Relaxed structures from a DFT study of these cases:
- an O vacancy with added F near the interface of Al2O3 on GaN(0001)
- an O vacancy near the interface of Al2O3 on GaN(0001)

They can include metastable forms and reference structures, such as a clean host or a free molecule. Learned potentials proposed many of the starting structures, and made any amorphous part.

A periodic cell (Al52FGa75H4N75O78, charge +1), relaxed in r2SCAN:
285
Lattice="11.4785 0 0 -0.4415 11.47 0 -0.3313 -0.3754 23.6772" pbc="T T T"
N 7.856 5.507 0.036
N 0.79 10.1 0.041
N 8.735 2.469 0.107
N 2.519 4.021 0.098
N 10.95 4.798 0.129
N 6.956 8.558 0.148
N 6.535 0.18 0.23
N 0.333 1.698 0.191
N 4.742 6.276 0.184
N 3.897 9.374 0.19
N 1.679 7.072 0.253
N 10.042 7.84 0.281
N 9.153 10.895 0.285
Ga 5.159 1.495 0.673
Ga 2.153 2.205 0.71
Ga 7.351 3.748 0.676
Ga 2.541 10.64 0.747
Ga 8.297 0.74 0.847
Ga 10.47 3.016 0.767
Ga 4.311 4.476 0.763
Ga 1.218 5.257 0.814
Ga 9.568 6.014 0.804
Ga 6.553 6.756 0.778
Ga 3.474 7.584 0.828
Ga 0.336 8.367 0.832
Ga 5.665 9.834 0.826
Ga 10.962 11.347 0.802
Ga 8.679 9.088 0.882
N 5.184 1.442 2.663
N 2.11 2.204 2.677
N 10.501 2.974 2.718
N 7.395 3.73 2.676
N 4.306 4.49 2.722
N 6.528 6.785 2.736
N 2.539 10.623 2.71
N 10.952 11.375 2.741
N 8.287 0.692 2.774
N 1.225 5.266 2.751
N 9.609 6.016 2.754
N 3.434 7.563 2.763
N 0.351 8.33 2.767
N 8.72 9.088 2.805
N 5.647 9.852 2.762
Ga 3.431 0.936 3.34
Ga 5.64 3.213 3.332
Ga 6.507 0.183 3.362
Ga 0.351 1.698 3.357
Ga 8.727 2.483 3.364
Ga 2.547 3.977 3.363
Ga 10.939 4.748 3.385
Ga 7.838 5.497 3.363
Ga 4.761 6.272 3.364
Ga 1.67 7.046 3.397
Ga 10.056 7.803 3.39
Ga 6.954 8.565 3.404
Ga 3.868 9.357 3.372
Ga 0.794 10.111 3.399
Ga 9.177 10.881 3.393
N 6.52 0.165 5.312
N 3.423 0.925 5.3
N 0.347 1.683 5.315
N 8.745 2.457 5.321
N 5.644 3.21 5.295
N 2.541 3.974 5.324
N 10.946 4.737 5.34
N 7.849 5.504 5.319
N 4.76 6.277 5.322
N 1.665 7.032 5.346
N 10.061 7.796 5.342
N 6.965 8.571 5.349
N 3.867 9.344 5.325
N 0.783 10.094 5.344
N 9.184 10.865 5.342
Ga 8.29 0.668 5.949
Ga 5.187 1.429 5.937
Ga 7.409 3.718 5.942
Ga 4.317 4.483 5.926
Ga 11.389 -0.095 5.981
Ga 2.103 2.189 5.966
Ga 10.51 2.952 5.975
Ga 1.226 5.249 5.986
Ga 9.615 6.009 5.959
Ga 6.532 6.781 5.957
Ga 3.433 7.555 5.952
Ga 0.344 8.309 5.983
Ga 8.741 9.078 5.971
Ga 5.636 9.853 5.953
Ga 2.544 10.616 5.965
N -0.077 -0.111 7.939
N 8.298 0.647 7.901
N 5.18 1.415 7.885
N 2.097 2.182 7.931
N 10.525 2.936 7.941
N 7.42 3.704 7.894
N 4.319 4.48 7.879
N 9.618 5.995 7.912
N 6.545 6.786 7.916
N 3.431 7.552 7.908
N 0.346 8.292 7.94
N 8.753 9.066 7.929
N 5.634 9.851 7.905
N 2.533 10.607 7.916
N 1.225 5.243 7.963
Ga 6.524 0.169 8.535
Ga 8.747 2.422 8.534
Ga 5.645 3.192 8.484
Ga 2.57 3.956 8.537
Ga 7.859 5.484 8.533
Ga 4.764 6.271 8.483
Ga 6.97 8.596 8.526
Ga 3.864 9.347 8.534
Ga 3.422 0.911 8.561
Ga 0.351 1.65 8.619
Ga 10.918 4.728 8.58
Ga 1.679 7.038 8.572
Ga 10.06 7.766 8.568
Ga 0.786 10.069 8.59
Ga 9.193 10.859 8.561
N 5.648 3.182 10.418
N 4.782 6.276 10.428
N 6.514 0.196 10.479
N 3.4 0.908 10.517
N 8.76 2.412 10.475
N 2.605 3.951 10.514
N 7.843 5.468 10.498
N 10.056 7.728 10.522
N 6.964 8.631 10.496
N 3.847 9.361 10.477
N 9.213 10.854 10.505
N 0.352 1.614 10.625
N 10.905 4.724 10.566
N 1.705 7.02 10.571
N 0.787 10.01 10.554
Ga 7.404 3.659 11.05
Ga 4.395 4.485 11.018
Ga 1.25 5.207 11.026
Ga 6.556 6.812 10.972
Ga 5.17 1.439 11.11
Ga 10.487 2.908 11.138
Ga 3.496 7.578 11.082
Ga 8.769 9.087 11.076
Ga 5.604 9.912 11.102
Ga 8.292 0.632 11.18
Ga 2.123 2.184 11.2
Ga 0.325 8.237 11.2
Ga 2.519 10.599 11.181
Ga 9.552 5.99 11.258
Ga -0.526 11.256 11.271
H 8.333 0.541 12.713
O 4.991 4.616 12.846
O 7.347 3.234 12.862
O 1.124 5.079 12.881
O 6.573 7.023 12.854
O 4.005 7.531 12.874
O 8.972 8.925 12.911
O 5.218 10.13 12.908
O 4.888 1.646 12.958
O 1.861 2.489 13.046
O 2.469 10.893 13.039
O 10.425 3.012 13.086
O 9.087 6.117 13.125
O 0.148 7.907 13.11
O -0.331 10.712 13.079
Al 5.075 6.23 13.478
Al 5.643 3.115 13.747
Al 8.092 7.61 13.671
Al 0.527 3.609 13.785
Al 4.511 -0.181 13.902
Al 8.765 2.89 13.891
Al 0.666 6.436 13.882
Al 5.028 8.68 13.964
Al 10.485 9.207 14.037
Al 1.083 11.102 14.245
Al 2.793 2.408 14.571
O 8.696 1.338 14.772
F 2.17 6.533 14.816
O 6.88 8.681 14.772
O 4.161 3.485 14.937
O -0.301 5.265 14.856
Al 9.33 5.748 14.916
O 4.053 9.659 15.035
O 5.616 0.513 15.1
O 3.142 0.746 15.139
O 5.035 6.979 15.054
O 9.623 7.641 15.082
O 0.454 0.783 15.179
O 6.687 2.975 15.239
O 8.971 4.037 15.173
O 0.666 9.622 15.205
O 9.406 10.254 15.187
Al 10.172 0.495 15.374
O 1.344 3.167 15.375
O 7.47 5.982 15.547
Al 7.094 1.205 15.666
Al 7.906 9.681 15.893
Al 6.467 7.383 16.115
Al 7.461 4.249 16.274
Al 4.572 0.897 16.545
Al 4.346 3.994 16.646
Al 2.355 6.564 16.591
O 7.28 11.123 16.61
Al 0.613 1.981 16.652
Al -0.219 5.078 16.666
Al 3.996 9.267 16.717
O 10.34 1.411 16.862
O 9.659 5.857 16.923
O 2.528 8.278 16.871
Al 0.928 9.194 16.888
O 0.696 6.48 17
Al 9.585 7.648 17.023
O 7.917 8.287 17.011
O 6.196 1.503 17.277
O 3.82 2.409 17.26
O 5.917 4.569 17.321
O 3.227 5.245 17.3
O 5.282 8.136 17.329
O 10.724 8.956 17.42
O -0.071 3.544 17.496
O 3.975 10.844 17.529
O 8.502 3.837 17.758
Al 9.593 2.492 18.025
Al 7.172 0.403 18.138
O 1.526 1.425 18.113
O 1.531 9.915 18.467
Al 9.031 5.385 18.692
O 8.517 1.242 18.787
Al 3.286 2.362 18.948
O 9.665 7.246 18.965
Al 5.049 7.722 19.048
Al 10.26 9.353 19.116
Al 1.528 0.026 19.229
Al 5.872 4.665 19.159
O 2.122 3.731 19.296
O 8.667 10.15 19.344
O 5.913 10.836 19.297
O -0.635 11.06 19.321
Al 0.308 3.516 19.394
O 10.704 5.001 19.389
Al 2.927 5.35 19.405
O 4.628 6.043 19.361
O 3.731 8.866 19.416
Al 4.098 10.714 19.41
O 10.588 2.229 19.519
O 1.694 6.679 19.455
O 3.381 0.658 19.632
Al 1.931 8.49 19.64
Al 9.87 0.546 19.701
O 4.785 3.314 19.656
O 7.509 5.225 19.689
Al -0.204 6.697 19.779
O 6.483 8.114 19.922
Al 7.11 9.703 19.878
O 0.102 8.52 20.041
O 1.567 -0.246 21.151
O 6.723 2.126 21.331
O 0.543 3.684 21.301
O 3.043 5.16 21.306
O 3.966 10.652 21.341
O 9.316 0.648 21.424
O 5.788 4.804 21.533
O 10.77 6.335 21.525
O 2.022 8.686 21.461
O 3.394 2.329 21.565
Al 5.228 2.974 21.553
O 8.962 3.881 21.57
Al 7.589 5.145 21.646
O 7.245 9.76 21.642
Al 3.153 0.497 21.69
O 8.013 6.933 21.713
O 4.813 7.66 21.734
O 10.029 9.28 21.728
Al 0.468 9.623 21.778
Al 8.337 2.156 21.897
Al 2.229 3.676 21.899
Al 10.601 4.546 21.934
Al 6.621 8.076 21.889
Al 4.469 5.918 22.01
Al 3.649 9.024 22.015
Al 9.623 7.539 22.133
Al 8.763 10.491 22.147
H -0.017 1.296 22.847
H 6.237 -0.226 22.886
H 1.346 6.721 22.909
N 3.087 0.528 23.657
N 5.256 2.879 23.652

A periodic cell (Al52FGa75H4N75O78, net moment 1 μB), relaxed in r2SCAN:
285
Lattice="11.4785 0 0 -0.4415 11.47 0 -0.3313 -0.3754 23.6772" pbc="T T T"
N 7.861 5.508 0.024
N 0.794 10.102 0.028
N 8.74 2.467 0.098
N 2.524 4.015 0.096
N 10.956 4.799 0.118
N 6.965 8.562 0.138
N 6.543 0.182 0.223
N 0.34 1.697 0.184
N 4.752 6.275 0.156
N 1.688 7.072 0.242
N 3.908 9.379 0.181
N 10.051 7.842 0.272
N 9.159 10.894 0.28
Ga 5.167 1.494 0.678
Ga 2.16 2.2 0.715
Ga 7.358 3.747 0.673
Ga 2.547 10.637 0.748
Ga 8.304 0.741 0.848
Ga 10.477 3.017 0.761
Ga 4.319 4.478 0.753
Ga 1.224 5.257 0.809
Ga 9.578 6.015 0.797
Ga 6.558 6.759 0.768
Ga 3.485 7.583 0.814
Ga 0.347 8.367 0.826
Ga 5.675 9.836 0.824
Ga 10.969 11.348 0.798
Ga 8.689 9.087 0.88
N 5.197 1.442 2.662
N 2.124 2.201 2.676
N 10.514 2.973 2.711
N 7.407 3.729 2.668
N 4.32 4.49 2.71
N 1.238 5.266 2.744
N 9.623 6.017 2.743
N 6.541 6.786 2.724
N 3.448 7.563 2.749
N 2.551 10.621 2.707
N 10.966 11.375 2.736
N 8.299 0.691 2.771
N 0.365 8.332 2.76
N 8.734 9.088 2.8
N 5.659 9.853 2.756
Ga 3.445 0.933 3.346
Ga 5.653 3.213 3.333
Ga 6.519 0.181 3.365
Ga 0.365 1.697 3.358
Ga 8.741 2.483 3.364
Ga 2.561 3.977 3.361
Ga 10.953 4.749 3.383
Ga 7.853 5.498 3.356
Ga 4.774 6.272 3.357
Ga 1.684 7.046 3.394
Ga 10.072 7.802 3.388
Ga 6.967 8.566 3.402
Ga 3.881 9.355 3.372
Ga 0.808 10.111 3.403
Ga 9.192 10.881 3.393
N 6.537 0.16 5.314
N 3.444 0.92 5.305
N 0.371 1.682 5.315
N 8.765 2.455 5.32
N 5.664 3.208 5.295
N 2.56 3.971 5.32
N 10.964 4.738 5.336
N 7.87 5.505 5.308
N 4.776 6.275 5.311
N 1.682 7.031 5.342
N 10.083 7.795 5.338
N 6.983 8.572 5.344
N 3.884 9.341 5.323
N 0.806 10.094 5.348
N 9.207 10.865 5.339
Ga 8.309 0.663 5.947
Ga 5.207 1.426 5.944
Ga 7.432 3.723 5.939
Ga 4.334 4.484 5.927
Ga 6.549 6.779 5.945
Ga -0.066 -0.095 5.987
Ga 2.128 2.188 5.973
Ga 10.535 2.952 5.973
Ga 1.247 5.248 5.988
Ga 9.635 6.01 5.962
Ga 3.45 7.552 5.954
Ga 0.364 8.309 5.989
Ga 8.763 9.076 5.968
Ga 5.649 9.848 5.963
Ga 2.567 10.612 5.981
N -0.047 -0.109 7.948
N 8.318 0.638 7.899
N 5.205 1.411 7.895
N 2.132 2.181 7.941
N 10.559 2.936 7.939
N 7.454 3.714 7.891
N 4.342 4.482 7.879
N 9.641 5.999 7.918
N 6.564 6.785 7.893
N 3.448 7.545 7.907
N 0.371 8.296 7.949
N 8.784 9.067 7.921
N 5.646 9.841 7.917
N 2.564 10.601 7.938
N 1.248 5.24 7.967
Ga 6.545 0.157 8.543
Ga 8.78 2.415 8.505
Ga 5.675 3.197 8.469
Ga 7.874 5.506 8.536
Ga 4.791 6.276 8.486
Ga 7.001 8.582 8.513
Ga 3.45 0.906 8.585
Ga 0.389 1.652 8.627
Ga 2.597 3.958 8.553
Ga 10.943 4.731 8.586
Ga 1.7 7.035 8.581
Ga 10.088 7.769 8.577
Ga 3.879 9.321 8.568
Ga 0.816 10.069 8.609
Ga 9.222 10.855 8.56
N 8.806 2.395 10.443
N 5.705 3.189 10.398
N 4.806 6.279 10.417
N 6.536 0.169 10.498
N 2.643 3.957 10.54
N 7.852 5.502 10.508
N 10.088 7.735 10.54
N 7.015 8.61 10.455
N 3.86 9.3 10.531
N 9.25 10.854 10.508
N 3.433 0.898 10.556
N 0.403 1.62 10.643
N 10.923 4.729 10.587
N 1.709 7.011 10.577
N 0.827 10.016 10.583
Ga 7.477 3.674 10.964
Ga 4.453 4.496 11.012
Ga 1.27 5.207 11.042
Ga 5.208 1.448 11.112
Ga 10.524 2.904 11.111
Ga 6.536 6.819 11.066
Ga 8.792 9.087 11.074
Ga 5.654 9.851 11.063
Ga 8.323 0.626 11.161
Ga 2.171 2.198 11.241
Ga 3.498 7.496 11.155
Ga 0.354 8.242 11.217
Ga 2.562 10.586 11.223
Ga 9.558 6.005 11.27
Ga -0.491 11.266 11.279
H 8.377 0.577 12.699
O 7.528 3.289 12.804
O 5.065 4.616 12.83
O 5.004 1.808 12.912
O 1.173 5.128 12.924
O 6.53 7.304 12.853
O 9.021 8.978 12.924
O 5.296 9.838 12.88
O 3.818 7.176 12.986
O 1.898 2.559 13.102
O 10.475 3.006 13.077
O 9.025 6.151 13.141
O -0.271 10.761 13.098
O 2.564 10.87 13.13
O 0.177 7.957 13.161
Al 5.895 3.173 13.515
Al 8.089 7.676 13.649
Al 0.523 3.648 13.787
Al 5.2 8.228 13.835
Al 8.868 2.872 13.869
Al 0.632 6.465 13.919
Al 4.196 10.799 13.912
Al 4.268 5.705 13.962
Al 10.518 9.267 14.04
Al 1.115 11.242 14.287
Al 2.771 2.603 14.666
O 8.622 1.349 14.775
O -0.363 5.279 14.836
Al 9.26 5.75 14.929
O 6.912 8.58 14.865
O 5.495 0.386 15.023
O 3.821 4.127 14.969
F 2.125 6.472 14.954
O 4.173 9.326 14.968
O 0.356 0.87 15.141
O 5.045 6.751 15.124
O 9.646 7.634 15.12
O 6.498 2.992 15.194
O 8.936 3.997 15.177
O 9.396 10.246 15.211
O 2.988 0.931 15.257
O 0.714 9.764 15.259
Al 10.101 0.492 15.391
O 1.245 3.257 15.424
Al 6.973 1.153 15.575
O 7.485 5.924 15.608
Al 7.914 9.619 15.942
Al 6.478 7.295 16.158
Al 7.41 4.209 16.274
Al 4.455 0.881 16.464
Al 0.552 1.973 16.642
Al -0.276 5.003 16.633
O 7.223 11.092 16.552
Al 4.313 4.158 16.706
Al 4.01 9.167 16.677
Al 2.242 6.574 16.758
O 10.29 1.353 16.901
O 9.63 5.817 16.948
O 2.466 8.286 16.906
Al 0.935 9.312 16.925
Al 9.624 7.619 17.038
O 0.598 6.395 17.093
O 7.944 8.25 17.083
O 6.11 1.453 17.183
O 3.805 2.515 17.153
O 5.274 8.06 17.346
O 5.904 4.608 17.366
O 10.751 8.956 17.436
O 3.921 10.788 17.425
O -0.168 3.498 17.517
O 3.199 5.328 17.475
O 8.446 3.801 17.76
Al 9.55 2.472 18.033
Al 7.121 0.393 18.069
O 1.511 1.436 18.088
O 1.547 9.959 18.512
Al 9.019 5.363 18.688
O 8.454 1.216 18.77
Al 3.263 2.38 18.869
O 9.69 7.247 18.974
Al 5.049 7.71 19.078
Al 10.248 9.334 19.132
Al 1.509 0.058 19.248
Al 5.87 4.669 19.219
O 5.87 10.818 19.23
O 2.087 3.717 19.292
O 8.653 10.149 19.33
Al 4.051 10.704 19.342
O -0.648 11.055 19.329
Al 0.27 3.488 19.409
O 10.677 4.975 19.428
Al 2.921 5.337 19.431
O 3.725 8.856 19.396
O 10.538 2.203 19.531
O 4.637 6.045 19.455
O 1.699 6.686 19.467
O 3.387 0.683 19.559
O 4.752 3.313 19.627
Al 9.824 0.516 19.68
O 7.518 5.226 19.701
Al 1.929 8.497 19.652
Al -0.199 6.683 19.771
O 6.49 8.124 19.923
Al 7.085 9.724 19.863
O 0.11 8.521 20.048
O 1.573 -0.22 21.146
O 6.719 2.121 21.312
O 0.534 3.652 21.306
O 3.03 5.141 21.314
O 3.95 10.661 21.299
O 9.292 0.638 21.409
O 5.792 4.783 21.507
O 10.784 6.336 21.525
O 2.029 8.703 21.462
O 3.401 2.317 21.57
Al 5.221 2.955 21.56
O 8.958 3.876 21.571
O 7.227 9.781 21.629
Al 3.16 0.499 21.701
Al 7.596 5.145 21.656
O 8.018 6.938 21.708
O 4.816 7.671 21.725
O 10.018 9.284 21.708
Al 0.468 9.633 21.771
Al 8.332 2.151 21.89
Al 2.223 3.653 21.902
Al 10.6 4.543 21.922
Al 6.628 8.086 21.883
Al 4.472 5.918 21.976
Al 3.657 9.04 22.01
Al 9.631 7.539 22.125
Al 8.753 10.492 22.145
H -0.006 1.298 22.839
H 6.248 -0.221 22.879
H 1.351 6.719 22.899
N 5.264 2.876 23.641
N 3.096 0.523 23.656

A periodic cell (Al52FGa75H4N75O78, net moment 1 μB), relaxed in r2SCAN:
285
Lattice="11.4785 0 0 -0.4415 11.47 0 -0.3313 -0.3754 23.6772" pbc="T T T"
N 7.862 5.508 0.024
N 0.797 10.104 0.027
N 8.739 2.468 0.098
N 2.523 4.016 0.09
N 10.957 4.799 0.119
N 6.964 8.563 0.139
N 6.542 0.182 0.225
N 0.339 1.699 0.186
N 4.751 6.277 0.16
N 1.687 7.073 0.242
N 3.908 9.379 0.183
N 10.051 7.844 0.267
N 9.161 10.898 0.274
Ga 5.165 1.496 0.678
Ga 2.16 2.202 0.713
Ga 7.356 3.748 0.675
Ga 2.548 10.639 0.749
Ga 8.302 0.741 0.847
Ga 10.475 3.017 0.765
Ga 4.317 4.477 0.753
Ga 1.225 5.256 0.809
Ga 9.576 6.017 0.796
Ga 6.558 6.76 0.771
Ga 3.483 7.584 0.817
Ga 0.345 8.369 0.825
Ga 5.674 9.838 0.827
Ga 10.969 11.349 0.8
Ga 8.689 9.091 0.877
N 5.188 1.444 2.664
N 2.115 2.204 2.676
N 10.503 2.975 2.715
N 7.398 3.732 2.671
N 4.311 4.492 2.711
N 1.229 5.267 2.744
N 9.613 6.02 2.743
N 6.532 6.789 2.727
N 2.543 10.624 2.708
N 10.956 11.377 2.738
N 8.289 0.694 2.772
N 3.439 7.566 2.751
N 0.355 8.334 2.759
N 8.724 9.092 2.799
N 5.651 9.856 2.759
Ga 3.436 0.936 3.347
Ga 5.643 3.216 3.336
Ga 6.51 0.185 3.369
Ga 0.355 1.7 3.36
Ga 8.728 2.485 3.37
Ga 2.552 3.979 3.363
Ga 10.942 4.752 3.384
Ga 7.843 5.5 3.361
Ga 4.764 6.274 3.359
Ga 1.674 7.048 3.393
Ga 10.06 7.805 3.389
Ga 6.958 8.57 3.406
Ga 3.873 9.358 3.375
Ga 0.798 10.113 3.403
Ga 9.18 10.884 3.396
N 6.519 0.167 5.32
N 3.427 0.924 5.308
N 0.35 1.686 5.318
N 8.742 2.458 5.328
N 5.646 3.211 5.299
N 2.544 3.975 5.322
N 10.944 4.742 5.337
N 7.851 5.507 5.314
N 4.76 6.279 5.314
N 1.664 7.035 5.34
N 10.063 7.798 5.34
N 3.87 9.346 5.327
N 0.787 10.096 5.347
N 9.182 10.871 5.344
N 6.964 8.579 5.35
Ga 4.319 4.488 5.931
Ga 11.39 -0.094 5.984
Ga 8.285 0.668 5.965
Ga 5.19 1.431 5.952
Ga 2.109 2.192 5.974
Ga 10.511 2.957 5.975
Ga 7.41 3.727 5.953
Ga 1.227 5.252 5.986
Ga 9.614 6.013 5.968
Ga 6.532 6.785 5.951
Ga 3.432 7.557 5.952
Ga 0.345 8.31 5.988
Ga 8.743 9.081 5.974
Ga 5.633 9.859 5.975
Ga 2.548 10.616 5.981
N -0.08 -0.112 7.941
N 8.28 0.646 7.925
N 5.179 1.42 7.905
N 2.104 2.183 7.943
N 10.523 2.943 7.94
N 7.418 3.718 7.91
N 4.323 4.488 7.884
N 9.611 6.001 7.925
N 6.542 6.795 7.899
N 3.421 7.553 7.903
N 0.345 8.295 7.947
N 8.757 9.071 7.927
N 5.624 9.861 7.934
N 2.538 10.604 7.938
N 1.221 5.245 7.963
Ga 8.748 2.425 8.528
Ga 5.642 3.198 8.498
Ga 2.572 3.968 8.541
Ga 4.766 6.288 8.484
Ga 6.974 8.594 8.526
Ga 6.506 0.178 8.59
Ga 3.427 0.908 8.582
Ga 0.348 1.652 8.608
Ga 10.917 4.735 8.589
Ga 7.844 5.51 8.553
Ga 1.676 7.038 8.582
Ga 10.061 7.772 8.58
Ga 3.856 9.327 8.567
Ga 0.786 10.07 8.602
Ga 9.19 10.859 8.569
N 5.653 3.19 10.441
N 4.775 6.303 10.409
N 8.765 2.41 10.47
N 2.618 3.966 10.52
N 7.815 5.502 10.528
N 10.058 7.736 10.542
N 6.98 8.629 10.466
N 3.836 9.309 10.526
N 9.209 10.859 10.515
N 6.467 0.218 10.574
N 3.399 0.895 10.557
N 0.343 1.611 10.605
N 10.896 4.732 10.591
N 1.686 7.011 10.579
N 0.794 10.01 10.572
Ga 7.427 3.678 11.008
Ga 4.418 4.527 11.018
Ga 1.244 5.205 11.043
Ga 10.494 2.908 11.123
Ga 6.502 6.83 11.078
Ga 8.762 9.09 11.084
Ga 5.617 9.869 11.089
Ga 8.29 0.638 11.189
Ga 5.106 1.5 11.206
Ga 2.109 2.194 11.152
Ga 3.471 7.513 11.158
Ga 0.326 8.235 11.222
Ga 2.529 10.575 11.208
Ga 9.53 6.007 11.275
Ga -0.524 11.258 11.274
H 8.382 0.568 12.723
O 7.43 3.226 12.838
O 5.131 4.768 12.787
O 1.199 5.072 12.926
O 6.517 7.338 12.856
O 9.016 8.965 12.928
O 5.251 9.863 12.902
O 1.846 2.453 12.989
O 3.796 7.233 12.992
O 4.622 2.113 13.051
O 10.469 3.001 13.087
O 9.008 6.144 13.146
O -0.28 10.718 13.081
O 2.544 10.829 13.1
O 0.175 7.905 13.159
Al 5.8 3.317 13.624
Al 8.077 7.672 13.656
Al 0.59 3.554 13.78
Al 5.199 8.263 13.848
Al 8.844 2.875 13.867
Al 0.66 6.415 13.915
Al 4.27 5.766 13.953
Al 10.516 9.23 14.049
Al 4.134 10.787 13.971
Al 3.025 2.459 14.336
Al 1.108 11.19 14.26
O 8.653 1.353 14.782
O 5.548 0.425 14.946
O 3.98 4.1 14.889
O -0.34 5.269 14.861
Al 9.277 5.754 14.929
F 2.172 6.418 14.945
O 6.917 8.596 14.869
O 4.173 9.338 15.009
O 0.403 0.843 15.11
O 5.045 6.791 15.127
O 9.649 7.643 15.119
O 3.081 0.832 15.175
O 6.524 3.002 15.231
O 8.928 4.013 15.163
O 0.712 9.714 15.24
O 9.417 10.253 15.207
O 1.449 3.169 15.318
Al 10.147 0.5 15.377
Al 7.011 1.157 15.567
O 7.489 5.939 15.611
Al 7.936 9.626 15.934
Al 6.486 7.311 16.163
Al 7.427 4.223 16.283
Al 4.495 0.875 16.444
O 7.241 11.088 16.544
Al 0.674 2.002 16.568
Al 4.325 4.122 16.666
Al -0.263 5.057 16.656
Al 2.267 6.568 16.749
Al 4.025 9.166 16.716
O 10.371 1.399 16.856
O 9.632 5.832 16.947
O 2.49 8.277 16.907
Al 0.939 9.277 16.913
Al 9.625 7.632 17.043
O 3.846 2.484 17.142
O 0.608 6.467 17.067
O 7.952 8.264 17.085
O 6.138 1.435 17.17
O 5.91 4.6 17.36
O 3.205 5.295 17.441
O 5.294 8.061 17.363
O 10.748 8.969 17.435
O 3.956 10.797 17.431
O -0.05 3.529 17.461
O 8.486 3.804 17.753
Al 9.59 2.468 17.992
Al 7.15 0.385 18.061
O 1.568 1.43 18.06
O 1.556 9.948 18.493
O 8.497 1.212 18.729
Al 9.031 5.366 18.688
Al 3.279 2.362 18.843
O 9.695 7.248 18.977
Al 5.063 7.707 19.09
Al 10.267 9.348 19.131
Al 1.535 0.055 19.225
Al 5.876 4.661 19.202
O 5.899 10.825 19.237
O 2.118 3.706 19.294
O 8.673 10.157 19.34
O -0.627 11.067 19.318
Al 0.304 3.499 19.375
O 10.709 4.984 19.379
Al 2.939 5.328 19.423
O 4.645 6.04 19.439
O 3.741 8.863 19.39
Al 4.081 10.711 19.351
O 10.572 2.219 19.491
O 1.717 6.681 19.453
O 3.406 0.676 19.57
O 4.768 3.304 19.626
Al 1.944 8.496 19.643
Al 9.852 0.533 19.672
O 7.524 5.221 19.694
Al -0.187 6.687 19.763
O 6.504 8.125 19.93
Al 7.107 9.722 19.865
O 0.124 8.52 20.041
O 1.587 -0.227 21.137
O 6.727 2.122 21.31
O 0.542 3.662 21.29
O 3.04 5.142 21.31
O 3.968 10.658 21.306
O 9.311 0.651 21.4
Al 5.226 2.955 21.549
O 5.797 4.785 21.509
O 10.784 6.328 21.512
O 2.04 8.699 21.456
O 3.41 2.316 21.576
O 8.968 3.877 21.565
O 7.242 9.782 21.631
Al 3.17 0.499 21.694
Al 7.6 5.144 21.652
O 8.023 6.936 21.708
O 4.821 7.668 21.72
O 10.032 9.285 21.704
Al 0.482 9.634 21.768
Al 8.338 2.155 21.891
Al 2.23 3.653 21.893
Al 10.61 4.538 21.925
Al 6.635 8.088 21.885
Al 4.477 5.916 21.982
Al 3.664 9.039 22.013
Al 9.637 7.538 22.118
Al 8.768 10.499 22.137
H -0.009 1.299 22.842
H 6.246 -0.221 22.881
H 1.352 6.718 22.899
N 5.265 2.877 23.642
N 3.096 0.523 23.655
